ordered Rb₀.₅K₀.₅AsF₄ [C2] by LDA (remark: doubtful) => hole mass (harmonic mean over directions) 7.573 m_e